formula & symmetry & system & theory & result \\
\hline
InMoOCl$_{4}$ & C2, #5 & - & r2SCANh & theoretical band gap 1.09 eV \\
WAl$_{6}$O$_{12}$ & R-3, #148 & at 6 GPa & DFT (r2SCAN) & lattice constant a 8.536 Å; lattice constant c 7.981 Å; density 5.319 g/cm³; mean distance to the nearest neighbour 1.853 Å; shortest distance from O to its first shell of neighbours 1.829 Å; longest distance from O to its first shell of neighbours 2.001 Å \\